Relaxed structures from a DFT study of these cases:
- C on Si's site with added H near the interface of SiO2 on Si(001) (model 3)
- C on Si's site near the interface of SiO2 on Si(001) (model 3)

They can include metastable forms and reference structures, such as a clean host or a free molecule. Learned potentials proposed many of the starting structures, and made any amorphous part.

A periodic cell (CH6O69Si132), relaxed in HSE06:
208
Lattice="10.8886 0 0 0 10.8886 0 0.5359 0.1607 30.0152" pbc="T T T"
O 2.856 8.205 0.178
O 8.354 2.727 0.276
Si 4.459 4.125 0.64
Si 1.702 7.112 0.621
Si 1.338 1.29 0.721
Si 3.971 9.325 0.662
Si 7.293 1.575 0.79
Si 7.512 7.396 0.816
Si 9.202 9.119 0.784
Si 9.465 3.794 0.865
Si 2.88 5.434 1.857
Si 2.87 0.046 2
Si 8.371 5.536 2.018
Si 0.151 8.224 1.999
Si 5.628 8.231 1.97
Si 5.729 2.792 2.074
Si 8.355 10.87 2.119
Si 0.096 2.629 2.18
Si 4.28 1.412 3.341
Si 1.547 4.109 3.321
Si 4.272 6.785 3.283
Si 7.029 4.182 3.438
Si 9.772 6.814 3.404
Si 1.508 9.587 3.384
Si 6.896 9.593 3.425
Si 9.687 1.293 3.539
Si 2.925 2.782 4.696
Si 0.233 5.46 4.744
Si 2.916 8.18 4.662
Si 8.34 8.202 4.703
Si 5.596 0.077 4.774
Si 8.359 2.763 4.788
Si 5.607 5.503 4.75
Si 0.205 10.885 4.844
Si 1.582 1.431 6.092
Si 6.981 1.414 6.132
Si 4.263 4.132 6.107
Si 9.759 4.112 6.112
Si 1.579 6.842 6.083
Si 6.987 6.866 6.092
Si 9.687 9.528 6.127
Si 4.246 9.558 6.073
Si 2.922 0.058 7.433
Si 8.367 5.487 7.418
Si 0.193 8.182 7.444
Si 0.24 2.773 7.479
Si 5.641 2.787 7.467
Si 2.913 5.5 7.479
Si 5.634 8.242 7.452
Si 8.352 10.924 7.481
Si 4.286 1.415 8.798
Si 9.752 1.404 8.805
Si 7.036 4.137 8.806
Si 9.717 6.826 8.795
Si 4.279 6.883 8.818
Si 1.542 9.597 8.765
Si 1.573 4.137 8.875
Si 6.984 9.579 8.862
Si 5.668 5.509 10.13
Si 2.908 8.293 10.139
Si 5.641 0.115 10.194
Si 2.984 2.769 10.201
Si 8.429 2.788 10.161
Si 11.046 5.496 10.195
Si 8.358 8.158 10.171
Si 0.205 10.923 10.163
Si 1.594 1.393 11.506
Si 7.051 1.478 11.527
Si 4.389 4.151 11.539
Si 1.518 6.932 11.454
Si 9.707 9.549 11.488
Si 4.258 9.656 11.531
Si 9.721 4.138 11.618
Si 7.01 6.786 11.565
Si 2.959 5.605 12.699
Si 5.639 8.25 12.785
Si 8.347 10.902 12.819
Si 0.303 2.77 12.868
Si 11.004 8.188 12.878
Si 2.941 0.131 12.958
Si 5.909 2.965 12.982
Si 8.193 5.312 13.049
Si 9.685 1.433 14.099
Si 1.749 4.226 14.101
Si 4.359 6.842 14.109
Si 4.438 1.563 14.248
C 7.047 4.127 14.15
Si 1.52 9.537 14.234
Si 6.952 9.554 14.197
Si 9.619 6.808 14.281
Si 5.685 5.17 15.204
Si 8.202 2.899 15.252
Si 3.73 3.547 15.301
Si 11.133 5.43 15.448
Si 2.907 8.098 15.527
Si 11.005 10.943 15.536
Si 8.199 8.168 15.649
Si 5.591 10.911 15.573
O 1.138 1.12 16.312
Si 9.972 3.773 16.596
Si 7.178 1.294 16.726
Si 4.046 9.64 16.842
Si 1.678 6.575 16.873
Si 9.332 9.864 16.889
Si 6.714 6.879 17.066
O 8.322 0.23 17.249
Si 0.695 2.238 17.415
Si 3.231 3.969 17.49
H 3.094 10.565 17.514
O 2.702 5.513 17.591
H 9.491 4.326 17.873
O 6.534 2.085 17.998
O 2.029 2.982 18.009
O 0.842 7.356 18.026
O 4.628 3.918 18.319
Si 5.326 8.424 18.328
O 9.777 9.111 18.282
O 10.871 1.378 18.587
O 9.365 6.496 18.847
Si 6.063 3.369 18.851
O 7.277 4.446 18.86
Si 10.419 7.735 18.878
Si 7.808 5.991 19.049
O 6.013 9.631 19.25
O 4.663 7.421 19.458
Si 10.745 1.204 20.178
O 5.774 2.941 20.363
O 10.92 8.065 20.378
O 9.174 1.111 20.582
O 0.562 10.7 20.636
O 4.622 0.637 20.733
O 7.634 6.255 20.664
Si 5.605 10.243 20.71
O 0.56 2.479 20.838
O 3.187 2.784 21.071
Si 4.472 7.542 21.069
Si 4.664 2.176 21.244
Si 10.853 9.366 21.334
O 2.955 7.117 21.414
O 6.95 10.725 21.441
O 1.541 4.815 21.466
O 4.812 9.068 21.497
Si 8.5 0.134 21.688
Si 1.732 3.201 21.66
O 9.289 9.616 21.668
O 5.448 6.58 21.915
Si 6.948 6.029 22.121
Si 2.268 5.974 22.324
O 6.913 4.469 22.578
O 0.772 9.1 22.7
O 5.2 2.385 22.76
O 8.697 0.833 23.116
O 3.431 5.202 23.134
O 1.534 2.713 23.181
O 7.655 6.862 23.326
O 1.29 6.644 23.412
Si 6.167 3.413 23.565
H 1.983 3.165 23.9
Si 0.615 8.028 23.897
O 9.956 7.739 24.162
O 7.203 2.531 24.428
Si 8.071 1.175 24.55
O 5.299 4.265 24.631
Si 8.542 7.18 24.646
Si 3.912 5.074 24.655
O 7.149 10.804 25.01
O 1.282 8.596 25.237
O 4.097 6.529 25.314
O 2.736 4.2 25.352
O 9.313 1.447 25.547
O 8.757 5.809 25.498
O 7.904 8.326 25.611
O 5.407 8.822 25.781
H 2.811 10.53 25.791
Si 6.865 9.523 25.961
O 0.774 2.679 26.221
Si 4.518 7.625 26.429
Si 2.099 9.393 26.383
Si 10.158 2.235 26.669
Si 2.055 3.554 26.664
O 9.366 3.619 26.996
Si 8.999 5.203 26.98
O 3.179 8.33 27.006
O 3.166 2.616 27.364
O 5.356 4.131 27.428
O 1.078 9.956 27.51
O 6.948 10.124 27.474
O 1.664 4.765 27.646
O 5.365 6.81 27.554
O 10.227 6.027 27.679
O 5.422 1.431 27.763
O 7.63 5.417 27.806
O 10.343 1.18 27.891
Si 4.623 2.809 28.031
Si 6.05 5.445 28.101
Si 6.194 0.216 28.523
Si 0.603 5.54 28.578
Si 11.056 10.77 28.569
O 9.977 9.748 29.224
O 1.403 6.735 29.317
O 5.13 10.206 29.346
H 7.775 7.3 29.4
O 7.255 0.922 29.509
O 4.476 3.119 29.614
O 10.912 4.488 29.643
O 5.822 5.355 29.708
O 1.042 0.363 29.835
H 2.438 2.411 29.789

A periodic cell (CH7O69Si132, charge -1), relaxed in r2SCAN:
209
Lattice="10.8886 0 0 0 10.8886 0 0.5359 0.1607 30.0152" pbc="T T T"
O 2.837 8.157 0.145
O 8.347 2.671 0.237
Si 4.421 4.095 0.64
Si 1.681 7.07 0.612
Si 3.952 9.282 0.629
Si 1.311 1.246 0.722
Si 9.159 9.071 0.741
Si 7.267 1.539 0.772
Si 9.464 3.737 0.827
Si 7.479 7.339 0.766
Si 2.84 5.381 1.858
Si 5.601 8.171 1.938
Si 8.354 5.477 1.965
Si 0.112 8.174 1.968
Si 2.852 10.88 1.978
Si 5.699 2.743 2.054
Si 8.315 10.81 2.092
Si 0.069 2.579 2.176
Si 4.258 1.346 3.327
Si 1.517 4.043 3.325
Si 4.252 6.723 3.267
Si 7.023 4.112 3.405
Si 9.744 6.746 3.375
Si 1.483 9.52 3.355
Si 6.867 9.521 3.408
Si 9.659 1.218 3.515
Si 2.88 8.104 4.646
Si 2.886 2.692 4.693
Si 0.189 5.385 4.738
Si 5.591 5.415 4.717
Si 8.305 8.117 4.688
Si 8.329 2.678 4.772
Si 0.17 10.798 4.819
Si 5.56 10.884 4.765
Si 1.536 1.324 6.089
Si 6.95 1.325 6.123
Si 4.244 4.043 6.075
Si 9.724 4.016 6.109
Si 1.546 6.758 6.073
Si 6.961 6.762 6.077
Si 9.659 9.437 6.11
Si 4.207 9.47 6.066
Si 2.893 5.399 7.45
Si 8.329 5.378 7.426
Si 0.152 8.086 7.443
Si 5.586 8.118 7.427
Si 2.867 10.835 7.443
Si 0.192 2.659 7.481
Si 5.597 2.692 7.454
Si 8.314 10.815 7.469
Si 4.245 1.308 8.784
Si 9.687 1.297 8.821
Si 1.579 4.011 8.834
Si 6.973 4.036 8.812
Si 9.705 6.702 8.798
Si 4.236 6.773 8.823
Si 6.95 9.427 8.821
Si 1.497 9.47 8.797
Si 5.583 10.833 10.123
Si 2.969 2.671 10.212
Si 8.324 2.661 10.176
Si 0.183 5.349 10.157
Si 5.608 5.405 10.162
Si 8.304 8.006 10.162
Si 2.853 8.137 10.184
Si 11.042 10.813 10.177
Si 1.562 1.3 11.5
Si 6.893 1.311 11.491
Si 9.692 4.035 11.535
Si 1.522 6.713 11.529
Si 9.645 9.397 11.465
Si 4.216 9.537 11.522
Si 4.365 4.037 11.605
Si 6.969 6.654 11.61
Si 8.239 10.758 12.745
Si 11.092 2.65 12.824
Si 10.923 7.984 12.842
Si 5.595 8.156 12.811
Si 2.959 5.413 12.902
Si 5.871 2.812 13.016
Si 8.178 5.093 13.012
Si 2.903 10.914 12.95
C 7.296 3.678 13.845
Si 9.638 1.212 13.988
Si 1.429 9.387 14.107
Si 1.553 4.053 14.199
Si 4.261 6.908 14.239
Si 6.874 9.508 14.227
Si 9.525 6.664 14.304
Si 4.28 1.501 14.352
Si 8.249 2.695 15.107
H 6.572 5.024 15.295
Si 10.901 10.706 15.35
Si 2.788 8.163 15.537
Si 11.05 5.378 15.552
Si 8.232 8.192 15.634
Si 5.552 10.903 15.635
Si 3.034 3.034 15.757
Si 5.617 6.004 15.91
O 1.045 0.863 16.084
Si 9.923 3.603 16.552
Si 7.24 1.266 16.726
Si 9.357 9.814 16.849
Si 1.693 6.574 16.888
Si 3.958 9.672 16.876
Si 4.106 4.709 16.985
Si 0.706 2.043 17.142
O 2.209 2.68 17.199
O 8.364 0.178 17.274
Si 6.878 7.334 17.364
O 2.828 5.59 17.55
H 3.041 10.64 17.54
H 9.413 3.989 17.885
O 6.761 2.157 18.019
O 0.961 7.339 18.128
O 4.889 4.043 18.259
O 9.847 9.089 18.254
Si 5.343 8.695 18.439
O 11.092 1.313 18.506
Si 6.269 3.451 18.846
O 7.457 4.562 18.931
O 9.507 6.485 18.933
Si 10.519 7.762 18.917
Si 7.923 6.114 19.144
O 5.903 9.981 19.316
O 4.755 7.637 19.576
Si 10.869 1.309 20.094
O 5.897 3.004 20.349
O 10.974 8.181 20.418
O 9.29 1.272 20.521
O 0.672 2.651 20.645
O 0.64 10.831 20.692
O 7.723 6.397 20.754
Si 5.602 10.478 20.823
O 4.551 0.81 20.913
O 3.276 3.075 20.962
Si 4.701 2.389 21.234
Si 4.567 7.723 21.181
Si 10.877 9.497 21.348
O 6.99 0.124 21.438
O 1.571 5.021 21.397
Si 1.789 3.401 21.524
O 3.036 7.322 21.52
Si 8.565 0.334 21.636
O 4.955 9.233 21.646
O 9.299 9.78 21.619
O 5.505 6.696 22.004
Si 7.014 6.152 22.186
Si 2.31 6.121 22.322
O 7.006 4.587 22.638
O 0.742 9.223 22.747
O 5.173 2.622 22.771
O 1.558 2.848 23.025
O 8.763 1.006 23.089
O 3.44 5.282 23.126
O 1.31 6.747 23.42
O 7.716 6.993 23.385
Si 6.203 3.552 23.602
H 2.029 3.247 23.765
Si 0.655 8.131 23.929
O 10.018 7.82 24.288
Si 8.068 1.229 24.519
O 7.178 2.583 24.454
O 5.354 4.436 24.665
Si 3.906 5.141 24.654
Si 8.593 7.248 24.717
O 7.162 10.813 24.916
O 1.397 8.696 25.233
O 2.764 4.181 25.305
O 3.994 6.589 25.351
O 8.767 5.84 25.522
O 9.275 1.444 25.573
O 7.941 8.374 25.69
O 5.422 8.829 25.728
Si 6.866 9.564 25.921
H 2.858 10.647 25.896
O 0.749 2.673 26.153
Si 4.519 7.67 26.436
Si 2.151 9.478 26.427
Si 2.028 3.556 26.601
Si 10.147 2.24 26.667
O 9.368 3.629 26.999
Si 8.973 5.206 26.999
O 3.23 8.425 27.067
O 3.103 2.612 27.35
O 5.275 4.144 27.416
O 6.922 10.184 27.42
O 1.61 4.789 27.548
O 5.37 6.83 27.542
O 1.072 9.977 27.527
O 5.36 1.433 27.741
O 10.17 6.038 27.739
O 7.583 5.369 27.796
O 10.35 1.204 27.904
Si 4.559 2.809 28.019
Si 6.004 5.439 28.095
Si 6.145 0.221 28.496
Si 0.582 5.51 28.562
Si 11.019 10.765 28.579
O 9.92 9.728 29.178
O 1.399 6.693 29.296
H 7.731 7.263 29.347
O 5.101 10.169 29.302
O 7.215 0.916 29.477
O 4.424 3.098 29.606
O 10.939 4.401 29.602
H 2.38 2.34 29.743
O 5.772 5.339 29.702
O 0.972 0.308 29.884

A periodic cell (CH7O69Si132, net moment 1 μB), relaxed in r2SCAN:
209
Lattice="10.8886 0 0 0 10.8886 0 0.5359 0.1607 30.0152" pbc="T T T"
O 2.834 8.162 0.149
O 8.344 2.677 0.24
Si 4.417 4.097 0.635
Si 1.677 7.075 0.608
Si 3.949 9.287 0.626
Si 1.306 1.25 0.717
Si 9.155 9.074 0.736
Si 7.264 1.543 0.768
Si 9.461 3.743 0.825
Si 7.474 7.343 0.763
Si 2.836 5.386 1.853
Si 5.598 8.175 1.935
Si 8.348 5.482 1.963
Si 0.108 8.179 1.964
Si 2.848 10.886 1.974
Si 5.696 2.749 2.051
Si 8.312 10.814 2.088
Si 0.067 2.584 2.173
Si 4.254 1.352 3.322
Si 1.513 4.049 3.32
Si 4.246 6.728 3.263
Si 1.478 9.527 3.349
Si 7.015 4.121 3.403
Si 9.739 6.752 3.37
Si 6.863 9.526 3.403
Si 9.655 1.224 3.51
Si 2.874 8.111 4.64
Si 2.882 2.698 4.688
Si 0.185 5.391 4.732
Si 5.583 5.425 4.718
Si 8.3 8.123 4.683
Si 8.323 2.685 4.765
Si 0.165 10.804 4.815
Si 5.555 10.889 4.758
Si 1.533 1.33 6.083
Si 6.945 1.332 6.114
Si 4.235 4.05 6.074
Si 9.719 4.023 6.1
Si 1.541 6.765 6.067
Si 6.956 6.773 6.076
Si 9.654 9.442 6.104
Si 4.201 9.476 6.059
Si 5.591 2.696 7.445
Si 2.883 5.407 7.448
Si 8.326 5.385 7.417
Si 0.149 8.092 7.436
Si 5.58 8.131 7.427
Si 2.862 10.839 7.436
Si 0.187 2.666 7.471
Si 8.308 10.822 7.46
Si 4.234 1.319 8.776
Si 9.687 1.297 8.807
Si 1.56 4.02 8.833
Si 6.969 4.043 8.799
Si 9.696 6.713 8.791
Si 4.23 6.78 8.815
Si 6.942 9.449 8.822
Si 1.494 9.475 8.791
Si 5.607 5.409 10.147
Si 5.566 10.85 10.128
Si 2.954 2.678 10.203
Si 8.323 2.665 10.156
Si 11.057 5.366 10.161
Si 8.3 8.023 10.151
Si 2.849 8.14 10.178
Si 11.04 10.819 10.171
Si 1.563 1.297 11.496
Si 6.919 1.307 11.484
Si 9.696 4.013 11.526
Si 1.526 6.714 11.527
Si 9.652 9.397 11.46
Si 4.212 9.534 11.521
Si 4.357 4.045 11.584
Si 6.962 6.666 11.589
Si 8.239 10.748 12.749
Si 11.101 2.654 12.828
Si 10.93 7.989 12.839
Si 5.596 8.158 12.811
Si 2.96 5.409 12.901
Si 2.899 10.91 12.948
Si 5.83 2.793 13
Si 8.199 5.139 12.995
C 7.314 3.665 13.828
Si 9.64 1.214 13.97
Si 1.424 9.393 14.11
Si 1.559 4.053 14.205
Si 4.264 6.903 14.235
Si 6.875 9.501 14.231
Si 9.547 6.673 14.315
Si 4.272 1.482 14.363
Si 8.263 2.686 15.146
H 6.602 5.025 15.348
Si 10.895 10.715 15.363
Si 2.786 8.165 15.537
Si 11.064 5.381 15.559
Si 8.231 8.185 15.637
Si 5.545 10.886 15.638
Si 3.034 3.028 15.762
Si 5.623 5.997 15.917
O 1.047 0.87 16.081
Si 9.946 3.61 16.564
Si 7.222 1.24 16.742
Si 1.704 6.578 16.899
Si 3.953 9.665 16.888
Si 9.36 9.803 16.86
Si 4.115 4.692 16.992
Si 0.716 2.035 17.16
O 2.219 2.674 17.205
O 8.352 0.159 17.274
Si 6.884 7.326 17.376
O 2.849 5.595 17.54
H 3.033 10.639 17.538
H 9.395 3.971 17.885
O 6.768 2.154 18.018
O 0.97 7.334 18.137
O 4.9 4.032 18.259
O 9.853 9.076 18.253
O 11.09 1.298 18.507
Si 5.341 8.69 18.452
Si 6.278 3.443 18.86
O 7.465 4.554 18.924
O 9.515 6.476 18.928
Si 10.526 7.753 18.931
Si 7.934 6.102 19.161
O 5.905 9.979 19.309
O 4.754 7.627 19.573
Si 10.879 1.301 20.106
O 5.908 2.995 20.356
O 10.976 8.177 20.426
O 9.299 1.269 20.525
O 0.691 2.646 20.631
O 0.65 10.821 20.692
O 7.732 6.386 20.761
Si 5.607 10.474 20.826
O 4.558 0.806 20.908
O 3.288 3.076 20.957
Si 4.707 2.383 21.245
Si 4.566 7.713 21.185
O 7 0.117 21.427
O 1.575 5.016 21.396
Si 10.885 9.493 21.363
Si 1.8 3.397 21.525
O 3.035 7.315 21.516
Si 8.571 0.332 21.644
O 4.959 9.225 21.638
O 9.307 9.779 21.624
O 5.509 6.686 21.994
Si 7.016 6.144 22.198
Si 2.312 6.116 22.327
O 7.007 4.579 22.641
O 5.18 2.614 22.777
O 0.751 9.218 22.756
O 1.567 2.833 23.019
O 8.761 1.01 23.091
O 3.445 5.279 23.126
O 1.313 6.742 23.422
O 7.711 6.992 23.39
Si 6.205 3.547 23.613
H 2.023 3.233 23.767
Si 0.656 8.124 23.939
O 10.016 7.812 24.28
Si 8.069 1.227 24.527
O 7.181 2.581 24.465
O 5.353 4.434 24.669
Si 3.905 5.14 24.658
Si 8.593 7.245 24.723
O 7.164 10.81 24.916
O 1.39 8.685 25.246
O 2.759 4.182 25.304
O 3.994 6.59 25.35
O 8.762 5.837 25.524
O 9.278 1.438 25.578
O 7.945 8.374 25.694
O 5.425 8.828 25.726
Si 6.868 9.562 25.922
H 2.854 10.643 25.889
O 0.748 2.674 26.154
Si 4.52 7.671 26.436
Si 2.151 9.477 26.431
Si 2.026 3.556 26.602
Si 10.148 2.24 26.669
O 9.367 3.627 27.003
Si 8.972 5.204 27.001
O 3.234 8.427 27.07
O 3.102 2.612 27.349
O 5.273 4.146 27.418
O 6.922 10.184 27.422
O 5.372 6.832 27.542
O 1.079 9.98 27.535
O 1.611 4.788 27.551
O 5.361 1.436 27.741
O 10.168 6.039 27.738
O 7.583 5.369 27.804
O 10.353 1.207 27.91
Si 4.558 2.81 28.017
Si 6.004 5.441 28.094
Si 6.145 0.224 28.493
Si 0.581 5.514 28.559
Si 11.019 10.767 28.58
O 9.917 9.729 29.176
O 1.396 6.699 29.294
H 7.724 7.265 29.345
O 5.1 10.174 29.303
O 7.212 0.917 29.48
O 4.421 3.097 29.607
O 10.94 4.411 29.608
H 2.372 2.342 29.735
O 5.768 5.343 29.703
O 0.962 0.306 29.896

A periodic cell (CH7O69Si132, charge +1), relaxed in r2SCAN:
209
Lattice="10.8886 0 0 0 10.8886 0 0.5359 0.1607 30.0152" pbc="T T T"
O 2.812 8.186 0.165
O 8.315 2.697 0.257
Si 4.407 4.096 0.629
Si 1.661 7.091 0.62
Si 3.931 9.308 0.641
Si 1.288 1.283 0.722
Si 7.248 1.552 0.787
Si 9.428 3.769 0.843
Si 7.453 7.373 0.787
Si 9.143 9.095 0.76
Si 2.826 5.4 1.855
Si 2.825 0.027 1.986
Si 8.319 5.511 1.989
Si 0.092 8.198 1.985
Si 5.576 8.205 1.961
Si 5.672 2.762 2.069
Si 8.3 10.838 2.114
Si 0.04 2.61 2.185
Si 4.224 1.381 3.346
Si 1.488 4.08 3.33
Si 4.218 6.756 3.279
Si 6.975 4.157 3.425
Si 9.712 6.784 3.395
Si 1.452 9.561 3.368
Si 6.839 9.562 3.428
Si 9.627 1.263 3.537
Si 2.852 2.735 4.709
Si 5.548 5.468 4.75
Si 2.849 8.145 4.658
Si 8.275 8.162 4.709
Si 5.53 0.037 4.786
Si 8.29 2.73 4.787
Si 0.163 5.425 4.752
Si 0.138 10.843 4.84
Si 1.5 1.375 6.112
Si 6.911 1.384 6.144
Si 4.194 4.092 6.104
Si 9.686 4.07 6.124
Si 1.513 6.806 6.09
Si 6.923 6.827 6.107
Si 4.171 9.515 6.084
Si 9.621 9.489 6.134
Si 8.291 5.437 7.443
Si 0.147 2.713 7.5
Si 5.55 2.745 7.48
Si 2.844 5.45 7.487
Si 11.009 8.137 7.458
Si 5.555 8.195 7.469
Si 2.833 10.883 7.46
Si 8.28 10.884 7.491
Si 4.187 1.372 8.813
Si 6.937 4.092 8.829
Si 4.213 6.821 8.842
Si 9.649 6.78 8.813
Si 1.463 9.522 8.814
Si 9.657 1.352 8.853
Si 1.497 4.075 8.875
Si 6.894 9.556 8.87
Si 5.528 0.079 10.218
Si 2.89 2.717 10.234
Si 8.28 2.718 10.2
Si 10.974 5.418 10.201
Si 5.592 5.458 10.191
Si 8.27 8.128 10.159
Si 2.833 8.191 10.185
Si 11.019 10.868 10.208
Si 1.484 6.776 11.505
Si 9.603 9.489 11.505
Si 1.518 1.34 11.568
Si 6.872 1.45 11.617
Si 4.301 4.082 11.594
Si 9.602 4.076 11.596
Si 6.948 6.784 11.59
Si 4.17 9.594 11.554
Si 10.928 8.065 12.816
Si 5.56 8.224 12.833
Si 8.188 10.833 12.826
Si 11.01 2.689 12.867
Si 2.893 5.443 12.851
Si 8.154 5.315 13.043
Si 2.88 10.938 13.015
Si 5.75 2.969 13.149
Si 9.469 1.383 14.092
Si 1.363 9.441 14.147
Si 1.549 4.045 14.171
C 6.987 4.227 14.208
Si 4.297 6.819 14.171
Si 9.654 6.715 14.304
Si 6.885 9.498 14.296
Si 4.284 1.471 14.47
Si 8.119 2.997 15.23
Si 5.898 5.474 15.362
Si 10.772 10.782 15.406
Si 2.74 8.066 15.481
Si 11.134 5.362 15.578
Si 8.286 8.12 15.611
Si 2.954 2.963 15.745
Si 5.536 10.809 15.771
O 1.015 0.846 16.123
H 7.165 2.242 16.091
Si 9.938 3.666 16.61
Si 4.329 4.496 16.722
Si 3.891 9.509 16.838
Si 1.875 6.436 16.915
Si 9.405 9.636 16.935
Si 6.962 6.909 17.122
Si 0.661 2.039 17.167
O 2.143 2.718 17.209
O 3.256 5.615 17.327
H 3.072 10.384 17.726
O 8.285 10.631 17.665
Si 6.774 0.309 17.768
O 5.158 3.776 17.931
H 9.615 4.056 17.99
O 10.166 8.831 18.136
Si 5.381 8.357 18.153
O 1.188 6.98 18.296
O 11.042 1.311 18.513
O 6.763 1.745 18.519
Si 6.341 3.287 18.899
O 7.605 4.309 18.906
O 6.012 10.055 18.947
O 9.594 6.343 18.962
Si 10.708 7.537 18.956
Si 8.021 5.893 19.105
O 4.977 7.505 19.476
Si 10.872 1.276 20.112
O 5.727 3.281 20.376
O 11.077 8.084 20.435
O 9.298 1.222 20.529
O 4.676 0.892 20.618
Si 5.643 10.511 20.575
O 0.659 10.777 20.64
O 0.64 2.629 20.664
O 7.698 6.231 20.671
O 3.191 2.96 21.086
Si 4.636 7.689 21.06
Si 4.676 2.408 21.23
O 7.043 10.883 21.224
O 4.902 9.278 21.28
Si 10.926 9.435 21.322
O 1.586 5.012 21.384
O 3.118 7.246 21.358
O 9.333 9.689 21.539
Si 8.587 0.234 21.602
Si 1.713 3.391 21.591
O 5.603 6.827 22.001
Si 7.051 6.115 22.164
Si 2.378 6.116 22.269
O 6.929 4.571 22.647
O 5.236 2.479 22.743
O 0.758 9.235 22.741
O 8.685 0.874 23.062
O 1.388 2.912 23.091
O 3.506 5.282 23.081
O 7.846 6.943 23.302
O 1.431 6.804 23.367
Si 6.189 3.483 23.606
H 1.818 3.324 23.85
Si 0.715 8.139 23.93
O 10.098 7.756 24.3
O 7.219 2.559 24.431
Si 8.074 1.186 24.521
Si 3.897 5.116 24.639
O 5.285 4.299 24.666
Si 8.645 7.217 24.691
O 7.149 10.806 24.957
O 1.449 8.732 25.217
O 2.687 4.237 25.28
O 4.056 6.559 25.327
O 9.325 1.424 25.512
O 8.753 5.813 25.505
O 7.963 8.363 25.621
O 5.439 8.804 25.74
Si 6.882 9.533 25.939
H 2.911 10.642 25.983
O 0.763 2.675 26.166
Si 4.54 7.637 26.44
Si 2.181 9.464 26.462
Si 10.157 2.223 26.644
Si 2.04 3.561 26.609
O 9.355 3.6 26.974
Si 8.99 5.185 26.985
O 3.238 8.37 27.068
O 3.16 2.619 27.286
O 5.343 4.126 27.416
O 6.941 10.139 27.448
O 5.396 6.808 27.545
O 1.652 4.754 27.617
O 1.08 9.939 27.551
O 5.392 1.417 27.738
O 10.214 6.016 27.677
O 7.627 5.38 27.823
O 10.343 1.175 27.873
Si 4.598 2.801 28.001
Si 6.044 5.428 28.106
Si 6.16 0.203 28.505
Si 0.589 5.512 28.568
Si 11.02 10.757 28.578
O 9.916 9.738 29.199
O 1.381 6.712 29.305
O 5.094 10.173 29.311
H 7.701 7.295 29.37
O 7.215 0.903 29.502
O 4.424 3.099 29.586
O 10.893 4.443 29.62
O 5.787 5.333 29.712
H 2.358 2.393 29.757
O 0.968 0.339 29.876
